compound & functional & remark & φ$_{Bp}$ [eV] \\
\hline
Ag$_3$In in contact with silica & r2SCAN with HSE06 band edges & a learned potential made the glass; doubtful & 5.428 \\